Task: estimate the revPBE+D3(BJ) result for AgIn (P4/mmm, #123) (under biaxial strain of +3.6% in the (001) plane).
Answer: density of electronic states g(E) within roughly 0.2 eV on either side of the Fermi level 0.360 states/eV per atom and mean biaxial stress (tension positive) 2.516 GPa

Task: estimate the SCAN result for As2InPZn3 (P-6m2, #187).
Answer: density of electronic states g(E) within roughly 0.2 eV on either side of the Fermi level 0.403 states/eV per atom

Task: estimate the LAK result for GeO5W (Amm2, #38).
Answer: density of electronic states g(E) within roughly 0.2 eV on either side of the Fermi level 0.101 states/eV per atom

Task: estimate the PBEsol result for PtTi (Pm-3m) (on the lattice of CoTi).
Answer: density of electronic states g(E) within roughly 0.2 eV on either side of the Fermi level 1.246 states/eV per atom, avg. Fermi velocity v_F 4.642 10⁵ m/s, elastic modulus C11 346.8 GPa, elastic modulus C12 513.9 GPa and elastic modulus C44 132.3 GPa

Q: What does r²SCAN+rVV10 give for Sr2CdGeO5 (Pmm2)?
A: The density of electronic states g(E) within roughly 0.2 eV on either side of the Fermi level is 0.134 states/eV per atom.

Q: What does LDA give for ordered Hf0.5Zr0.5C (R-3m, #166) (under biaxial strain of +1% in the (0001) plane)?
A: The density of electronic states g(E) within roughly 0.2 eV on either side of the Fermi level is 0.147 states/eV per atom, the E(ε) − E(0) is 3.831 meV atom⁻¹ and the mean biaxial stress (tension positive) is 5.206 GPa.

Task: estimate the rSCAN result for ordered PbSi0.5Ge1.5 (Cm, #8) (uniaxially strained by +3.6% along [001]).
Answer: density of electronic states g(E) within roughly 0.2 eV on either side of the Fermi level 0.087 states/eV per atom

Q: What does PBE give for Al5CuTaW (P4/mmm, #123)?
A: The density of electronic states g(E) within roughly 0.2 eV on either side of the Fermi level is 0.381 states/eV per atom.

Q: What does LDA give for PdPTe (Cm) (+2% uniaxial strain along [100], other dimensions held)?
A: The density of electronic states g(E) within roughly 0.2 eV on either side of the Fermi level is 0.421 states/eV per atom, the avg. Fermi velocity v_F is 7.602 10⁵ m/s, the E(ε) − E(0) is 3.294 meV atom⁻¹ and the uniaxial stress (+ tensile, − compressive) is 2.805 GPa.

Q: What does PBEsol give for AgCuIn4 (I422, #97)?
A: The density of electronic states g(E) within roughly 0.2 eV on either side of the Fermi level is 0.386 states/eV per atom.

Q: What does LDA give for AuBiInPd (F-43m, #216)?
A: The density of electronic states g(E) within roughly 0.2 eV on either side of the Fermi level is 0.799 states/eV per atom and the avg. Fermi velocity v_F is 5.228 10⁵ m/s.

Task: estimate the PBEsol result for Bi2O6ScTi (R3, #146).
Answer: density of electronic states g(E) within roughly 0.2 eV on either side of the Fermi level 0.239 states/eV per atom

Task: estimate the PW91 result for Pb2CuWO6 (I4/m) (+3% uniaxial strain along [001]) (remark: doubtful: the run may have ended in a false, metastable or unconverged electronic or spin state).
Answer: density of electronic states g(E) within roughly 0.2 eV on either side of the Fermi level 0.288 states/eV per atom and maximum site-projected spin moment 0.000 μ_B

Task: estimate the PBEsol result for ordered Ba0.5Sr0.5Bi3 (P4/mmm, #123) (uniaxially strained by -1% along [100]) (remark: doubtful).
Answer: density of electronic states g(E) within roughly 0.2 eV on either side of the Fermi level 0.535 states/eV per atom and E(ε) − E(0) 0.162 meV atom⁻¹

Q: What does SCAN give for ReS3TeW (P3m1, #156)?
A: The density of electronic states g(E) within roughly 0.2 eV on either side of the Fermi level is 0.351 states/eV per atom.

Task: estimate the PBE+SOC result for a 2D form of PtSeTe.
Answer: density of electronic states g(E) within roughly 0.2 eV on either side of the Fermi level 0.340 states/eV per atom

Q: What does PBE+rVV10L give for T′-phase CuLa2O4 (pressure: 2 GPa) (remark: doubtful)?
A: The density of electronic states g(E) within roughly 0.2 eV on either side of the Fermi level is 0.148 states/eV per atom.

Q: What does PBEsol+D3(BJ)-ATM give for LiZrNbAg (Pmm2) (+2% biaxial strain in the (100) plane, other dimensions held)?
A: The density of electronic states g(E) within roughly 0.2 eV on either side of the Fermi level is 0.915 states/eV per atom and the mean biaxial stress (tension positive) is 4.199 GPa.

Q: What does MS2 give for Ga2Se2Te (R3m, #160) (using the Sb2Se2Te cell parameters) (remark: doubtful)?
A: The density of electronic states g(E) within roughly 0.2 eV on either side of the Fermi level is 0.342 states/eV per atom.

Q: What does PBEsol give for CaO4SrV (I4mm, #107) (uniaxially strained by -2.4% along [001])?
A: The density of electronic states g(E) within roughly 0.2 eV on either side of the Fermi level is 0.362 states/eV per atom, the spin polarization near the Fermi level is 81.00 %, the maximum site-projected spin moment is 0.502 μ_B, the E(ε) − E(0) is 4.854 meV atom⁻¹ and the uniaxial stress (+ tensile, − compressive) is -4.776 GPa.

Task: estimate the r2SCAN result for AgCdHg2Y4 (R-3m, #166).
Answer: density of electronic states g(E) within roughly 0.2 eV on either side of the Fermi level 0.613 states/eV per atom

Measurements on unstrained CFeO3 (calcite type, R-3c) find an ordered moment of 5 μB (for Fe, neutron diffraction).
Q: What does LAK give for siderite (CFeO3) (R-3c, #167) (under biaxial strain of -1.6% in the (0001) plane)?
A: The density of electronic states g(E) within roughly 0.2 eV on either side of the Fermi level is 0.833 states/eV per atom, the spin polarization near the Fermi level is -100 % and the maximum site-projected spin moment is 3.685 μ_B.

Q: What does rev-vdW-DF2 give for Ge3PbC4 (P3m1)?
A: The density of electronic states g(E) within roughly 0.2 eV on either side of the Fermi level is 0.506 states/eV per atom.

Q: What does LDA give for ordered ZrNiGe1.5Si0.5 (Pm, #6) (sheared by +3.6% between the [100] and [010] axes)?
A: The density of electronic states g(E) within roughly 0.2 eV on either side of the Fermi level is 0.317 states/eV per atom, the E(ε) − E(0) is 2.791 meV atom⁻¹ and the tangential stress is 1.665 GPa.